[HISS] V_O defect in the interface region of Al2O3 on Al0.25Ga0.75N(0001), 4.7 Å deep in a-Al2O3 on N-face Al0.25Ga0.75N (000-1), interface 2, 3 Al neighbours (remark: one site in one model; a lower structure may be missing; the same calculation in HSE06 missed its lab check): effective Hubbard correlation energy U of the defect at charge +1 = 0.21 eV
[RPBE//rev-vdW-DF2] bond scission of adsorbed CH3NH that gives CH3N* and H* on cobalt (0001) (remark: not checked against measurements): reaction energy E_rxn, non-interacting separate adsorbates = -0.52 eV
[ωB97M-V//r2SCAN+rVV10] amorphous SiO2 with 4.1 OH per nm², reaction O-H* + Zr(NMe2)4 → O-Zr(NMe2)3* + HNMe2 (Zr(NMe2)4 = tetrakis(dimethylamido)zirconium) at a full inhibitor layer of acetic acid (bound by AcOH + OH* → C2H3O2* + H2O; 3.4 per nm²), less one molecule per cell,, 1.45 nm² cell (remark: not checked against measurements; from a constrained structure, not a true saddle; one patch of a glass that a learned potential made; the slab has a lower form): transition-state energy referenced to the reactants at infinite separation = -0.91 eV, ΔE‡ (from the adsorbed state) = 0.17 eV
[r2SCAN-D4//ωB97X-D3(BJ)] gaseous RhCl2, name: rhodium dichloride (remark: not checked against measurements): vertical IP = 9.66 eV, EA (vertical) = 3.10 eV, adiabatic electron affinity EA_ad = 3.18 eV, vertical detachment energy of the anion = 3.31 eV
[RPBE] B19 WIr in #51 (remark: not checked against measurements): Sharvin conductance per unit area through the (001) plane = 0.774 ×10¹⁵ S/m², Sharvin conductance per unit area through the (100) plane = 0.992 ×10¹⁵ S/m², Sharvin conductance per unit area through the (010) plane = 0.981 ×10¹⁵ S/m², Sharvin conductance per unit area through the (110) plane = 1.03 ×10¹⁵ S/m², Sharvin conductance per unit area through the (101) plane = 0.939 ×10¹⁵ S/m², Sharvin conductance per unit area through the (011) plane = 0.970 ×10¹⁵ S/m²
[ωB97M-V//ωB97X-D3(BJ)] gas-phase dissociation MoCpBr⁻ → MoBr⁻ + Cp (remark: not checked against measurements): dissociation energy at 0 K = 3.54 eV
[ωB97X-D3(BJ)] complex between the products Rh(CH3O)(CO)2 and CH3CHCH2 of the gas-phase Rh(CH2CHCH2)(CO)2 + CH3OH protolysis, in the singlet electronic state: r(H–C) for the bond made in the reaction = 1.10 angstrom, hydrogen-carbon bond order from Mayer analysis for the bond that the reaction forms = 0.96
[B2GP-PLYP-D3(BJ)//ωB97X-D3(BJ)] PHCl⁻ formation by electron attachment to gas-phase PHCl2 with loss of a neutral chlorine atom (remark: not checked against measurements): thermochemical onset at 0 K = 1.88 eV
[PBEsol] BaTiO3 (perovskite, 8 f.u.) with Y-for-Ba substitution (×2) and Ba vacancy (×1), lowest-energy configuration found, zero stress, space group P4mm, pseudocubic axes with a ≤ b ≤ c (remark: not checked against measurements; functionals give different forms of the perovskite cell; the cell is polar, so this may be a frozen ferroelectric's response; includes local shifts around the defects): ionic contribution to the polarization based on formal charges = 54.8 μC/cm²
[PBE0-D3(BJ)] gas-phase reaction LaCp3(PMe3) → LaCp3 + PMe3 (remark: not checked against measurements): bond dissociation enthalpy (BDE) at 298 K = 90.7 kJ mol⁻¹, entropy of reaction at 298 K and 1 bar = 169 J/(mol K)
[PBEsol (partly with r2SCAN force constants) + T-matrix and Boltzmann transport] zinc-blende boron monophosphide in #216, Ta(B) defect, charge state +2, off-center Ta, free-carrier scattering neglected, defect concentration 1×10²⁰ cm⁻³ (remark: the same calculation in r2SCAN missed its lab check on dopants that give free carriers; from a small supercell, whose images affect the defect strongly): phonon thermal conductivity at 200 K = 133 W/mK, phonon thermal conductivity at 400 K = 80.4 W/mK, phonon thermal conductivity at 600 K = 62.8 W/mK
[r2SCAN+rVV10] lone Ti adatom on a suspended 1H-MoS2 sheet, one layer thick, strained 6% in biaxial tension, with two nearest S vacancies on opposite surfaces, at the energy maximum along the penetration reaction coordinate (remark: the saddle is unconfirmed): sheet distortion energy (E_dist) = 1.14 eV
[PBE0-D3(BJ)//ωB97X-D3(BJ)] homogeneous gas-phase silylation step WF6 + Si2H6 → W(SiH3)F5 + SiH3F (remark: not checked against measurements): heat of reaction ΔH at 298 K = 44.9 kJ mol⁻¹
[r2SCAN + SOC + Boltzmann transport] L21 LuCu2In (remark: the same calculation in r2SCAN missed its lab check): phonon contribution to the electrical resistivity at 295 K = 14.2 μΩ cm, phonon contribution to the electrical resistivity at 373 K = 18.0 μΩ cm, phonon contribution to the electrical resistivity at 673 K = 31.9 μΩ cm
[harmonic transition-state theory on r2SCAN+rVV10//rev-vdW-DF2] surface step SiCl3OC(CH3)(CHC(CH3)(O))* → SiCl2OC(CH3)(CHC(CH3)(O))* + Cl* on the Si-terminated NiSi2(111) surface (remark: the same calculation in rev-vdW-DF2 missed its lab check on barriers; a lower, chelated state may have been missed): base-10 logarithm of the forward reaction rate constant in s⁻¹ at 200 °C = 1.3, base-10 logarithm of the forward reaction rate constant in s⁻¹ at 300 °C = 3.2, base-10 logarithm of the forward reaction rate constant in s⁻¹ at 400 °C = 4.6
[r2SCAN on HSE06 geometries] sinoite (disilicon dinitride oxide), (O(N) + V(N)) complex, charge -1, spin 1/2, about C1 symmetry, nucleus: Si with 1 O at 1.68 Å, 2 N at 1.76 to 1.80 Å and 1 Si at 2.36 Å, 2.36 Å from the atom with the most spin: atomic spin population (Voronoi partitioning) = 0.204 electrons
[RPBE] elemental silicon in #227, ordered alloy with beryllium at a site fraction x = 1/16 on the silicon sublattice, F-43m Si15Be cell, zero net charge, (111)[11-2] shear deformation with all other strains free to relax (remark: not checked against measurements; earlier instabilities weren't tested): theoretical strength in shear τ_th (first local maximum of the Cauchy stress) = 7.21 GPa, engineering shear strain γ_m corresponding to the stress maximum = 33.8 %, change in ideal shear strength relative to the pure host = -7.6 %
[r2SCAN ΔSCF on r2SCAN+rVV10 geometries] pristine W(110), C atom (bonded to 2 C and S, and to W of the surface) of intact adsorbed PhSH, surface coverage 0.88 nm⁻² (remark: its lab check passed, but had no case like this; at best metastable, as a reacted form is lower): E_B(C 1s) (E_F = 0, calibrated to one experimental line) = 284.69 eV
[RPBE//rev-vdW-DF2] dissociation step *CH3C(C)(CH3)NH2 → *CH3C(C)CH3 + *NH2 on the (111) facet of Ni (remark: not checked against measurements): reaction energy E_rxn, non-interacting separate adsorbates = -0.16 eV
[rev-vdW-DF2] HCHO* on Mo(111) (remark: this method missed its lab check on binding energies): ΔG_ads (harmonic approximation, 200 °C, 10 Pa) = -0.93 eV, ΔG_ads (harmonic approximation, 300 °C, 10 Pa) = -0.68 eV, ΔG_ads (harmonic approximation, 400 °C, 10 Pa) = -0.42 eV
[ωB97M-V//ωB97X-D3(BJ)] gas-phase DEA pathway from Ga(NH2)2 to the fragment anion NH2⁻ and its neutral counterpart Ga(NH2) (remark: not checked against measurements): thermochemical onset at 0 K = 0.89 eV
[r2SCAN] amorphous InGaZnO4, O atom (bonded to 2 Ga and 1 Zn; 3.03 Å from the defect) at an O vacancy holding one H (charge -1; as H on metal; the missing O was bonded to 1 Ga and 2 Zn; nearest metals Ga at 1.8 Å, Zn at 2.1 Å, In at 2.5 Å, Zn at 3.0 Å and Zn at 3.4 Å) (remark: not checked against measurements; a learned potential made the glass; metals trap two of the electrons, and in HSE06 such forms are almost never as stable as charge +1; includes a lasting rearrangement of the glass; without the cell's charged background, about 0.2 eV higher per unit of positive charge; with the core hole its sign may differ): O 1s BE shift (initial state only) vs. mean O BE of the defect-free film = 0.43 eV, initial-state chemical shift of the O 1s XPS binding energy from the same atom's defect-free value = 0.18 eV
[r2SCAN+rVV10 on rescaled r2SCAN geometries] gold dialuminide in #225, O at a vacancy trap on the Al sublattice, O–Al coordination number 3, V_Al rearranged to V_Au + Au_Al, vacancy E_f included, reference states: O2(g) and elemental Al (remark: not checked against measurements): dissolution energy neglecting zero-point vibrations = -0.94 eV, energy of dissolution (r2SCAN ZPVE included) = -0.92 eV
[ωB97M-V/SMD//B3LYP-D4] the first intermediate in the aqueous cleavage of the B-O bond of B(OH)2-OSi(OH)3 (a cluster model of borosilicate glass) by water (helped by F⁻), 3 further explicit waters, etchant at 1 mol/L, associative path; at this point: adduct: Wiberg bond order (WBO) of the boron–oxygen bond to the leaving group = 0.77, IAO partial charge of the central B = 0.89 e, intrinsic atomic orbital (IAO) charge of the departing oxygen = -0.90 e
[r2SCAN+rVV10] HCl-covered Ge(100), 6.3 molecules/nm² adsorbed on the clean p(2×2) buckled-dimer reconstruction, reaction HCl(g) → HCl(surface, split or whole), A = 1.28 nm² per surface cell (remark: this method missed its lab check on metals; a rebuilt layer, which a real surface needn't reach): coverage-averaged reaction energy, 0 → this coverage = -1.19 eV, mean ΔE_rxn from 4.7 nm⁻² up to this coverage = -0.26 eV
[PBEsol] cobalt monoaluminide in #221, free-standing [110] NW (diameter 0.46 nm), 6 atoms per unit cell, composition Al3Co3 (remark: this method missed its lab check on elements' work functions; partly reconstructed from the ideal cut): work function = 4.13 eV
[transition-state theory on PBE0-D3(BJ)] gas-phase reaction La(Me-amd)3 + H2O → La(OH)(Me-amd)2 + HMe-amd, Me-amd: N,N'-dimethylacetamidinato (remark: not checked against measurements; the saddle lies below the separated products; the reactants first form a complex; the barrier from the reactants' complex may be much higher): decadic logarithm of the rate per molecule (s⁻¹) at T = 300 °C with 100 Pa of the co-reactant = 6.1, decadic logarithm of the rate per molecule (s⁻¹) at T = 400 °C with 100 Pa of the co-reactant = 5.2
[r2SCAN+rVV10//rev-vdW-DF2] TaNCl2* → TaNCl* + Cl* on the N-terminated ε-TaN(10-11) surface (remark: the same calculation in rev-vdW-DF2 missed its lab check; no saddle, as the path falls straight to the products): top of the proposed energy profile, referenced to the adsorbed reactant = 0.42 eV
[PBEsol ΔSCF on r2SCAN geometries] TiN(001)/a-HfO2/TiN(001) stack with 5.2 extra O atoms per nm², added O atom (bonded to 1 Ti at 1.80 Å and 2 Hf at 2.17 to 2.24 Å; 1.8 Å into the amorphous HfO2 from the electrode's outer plane) at interstitial O (1.8 Å into the amorphous HfO2 from the electrode's outer plane) in a stack (remark: atoms' shifts narrowly missed their lab check; one small model of the interface; the stack has a lower, rebuilt form; includes a wider rearrangement of the stack; atoms move off their sites; the oxide's binding energies are probably too high): E_B(O 1s) relative to E_F, calibrated to one measured peak = 529.93 eV
[r2SCAN+rVV10//rev-vdW-DF2] AlCl2 adsorbed on NiAl(110) exposing both Al and Ni atoms (remark: the same calculation in rev-vdW-DF2 missed its lab check): formation energy E_f with respect to solid aluminum and gaseous HCl and H2 = -3.62 eV
[PBE0-D3(BJ)] gaseous Ge(CH2SiMe3)Cl3: Ge-C bond length (central atom to ligand) = 1.913 angstrom, Ge-Cl bond length (central atom to ligand) = 2.138 angstrom, IAO charge on the central Ge = 1.04 e, central-atom Ge charge from Bader charge analysis = 1.86 e
[ωB97M-V//ωB97X-D3(BJ)] gas-phase dissociative electron attachment e⁻ + Si(NMe2)3 → Si(NMe2)2 + NMe2⁻ (remark: not checked against measurements): thermochemical onset at 0 K = 1.41 eV